Computed values

| Compound | Symmetry | System | Method | Computed bandgap energy [eV] |
|---|---|---|---|---|
| VMnInF6 | P312 | uniaxial ε_[11-20] = -3.6%, ε⊥ = 0 | GW (G0W0 from HSE06) | 5.4 |